Simulation summary

At the DFT (r2SCAN) level, the (20-21) surface of Ti6Al2C [P-3m1] shows a work function of 4.09 eV.

At the DFT (r2SCAN) level, the (131) surface of LaCuGa2 [Cmmm] shows a work function of 3.48 eV.

According to r2SCAN+rVV10, LaNiIn₄(130) [Cmcm] (non-spin-polarized) has a work function of 4.20 eV.

At the DFT (r2SCAN) level, A15 V₃As(210) shows a work function of 4.28 eV.